Simulation summary

We ran WC on Ir1 Rh1 Ru1 W1 (Pmmm, No. 47) (fixed WRuIrCo cell) and found that its mean density of states in a window of roughly ±0.2 eV centred on E_F is 0.447 states/eV per atom and its ⟨v_F⟩ is 5.937 10⁵ m/s.